Computed values

* Y-doped m-ZrO2 (P21/c), 6.25 cat% Y, with 1.56% compensating O vacancies, in-plane lattice fixed to the polar phase's (001) plane at +3% biaxial strain, most stable orientation of this phase, one Zr30Y2O63 special quasirandom structure: r²SCAN+rVV10 effective number of nearest neighbors of Y 6.7, average bond length lav of Y 2.279 Å, effective number of nearest neighbors of Zr 6.5, average bond length lav of Zr 2.143 Å, effective number of nearest neighbors of O 3.4, average bond length lav of O 2.151 Å
* Y-substituted polar orthorhombic HfO2 with Y on 6.25% of cation sites and 1.56% of the O sites vacant to compensate it, (111) film, -2% epitaxial strain, one Hf30Y2O63 SQS supercell: r²SCAN+rVV10 effective number of nearest neighbors of Y 6.4, average bond length lav of Y 2.238 Å, effective number of nearest neighbors of Hf 6.7, average bond length lav of Hf 2.115 Å, effective number of nearest neighbors of O 3.4, average bond length lav of O 2.119 Å